DFT results

When vanadium digermanide in P6222 (+3.6% biaxial strain in the (11-20) plane, other dimensions held) is calculated with r2SCAN, the avg. NN distance r_NN is 2.657 Å, the shortest V nearest-neighbour distance is 2.665 Å and the longest center-to-vertex distance in the V coordination polyhedron is 2.884 Å. We ran PET-OMAD-S (machine-learned potential) on SnTiS3Te in P3m1 (remark: doubtful: it includes the strain energy of another functional's geometry) and found that its E_f is -0.7 eV atom⁻¹. Measurements on BiFeO3 (perovskite) find a saturation moment per atom of 0.01 μB (in a saturating field, 5 K, weak ferromagnetism of canted antiferromagnet, epitaxial film, SQUID magnetometry). We ran SCAN on T-phase bismuth ferrite (-1.5% uniaxial strain along [100]) and found that its net magnetization is 0.0 μB per atom. We ran HSE06 on Ti2TaIr in Ama2 and found that its DOS within ~0.2 eV of E_F is 0.521 states/eV per atom. When Sr4In2C in I41/amd is calculated with MACE-MPA-0 (machine-learned potential), the E_f is -0.1 eV atom⁻¹. We ran r2SCAN on Mg3Cd2HgTe6 in Cm (+3% uniaxial strain along [100]) and found that its CBM effective mass is 0.14 m₀. We ran HSE06 on CoPt2Ni9 in P-3m1 (-1% biaxial strain in the (0001) plane) and found that its calculated VBM–CBM gap is 0.0 eV. In the lab, Ni (phase not stated) shows a band gap of 0 eV (a metal, no gap). When Ni in I4/mmm is calculated with optB88-vdW, the calculated VBM–CBM gap is 0.0 eV. We ran LDA on Ni6IrPt in P4/mmm (on the lattice of Rh6IrPt) and found that its DOS within ~0.2 eV of E_F is 1.818 states/eV per atom, its DOS spin polarization near E_F is -58.47 % and its largest on-site spin moment is 0.842 μ_B. We ran LDA on Ni7Sb in Fm-3m and found that its calculated VBM–CBM gap is 0.0 eV. When SnCdS2 in P-3m1 (on the lattice of SnHgS2) is calculated with HSE06, the calculated VBM–CBM gap is 0.0 eV. We ran r2SCAN+rVV10 on Hf3Fe4Sn in R-3m (remark: doubtful) and found that its CBM effective mass is 0.45 m₀.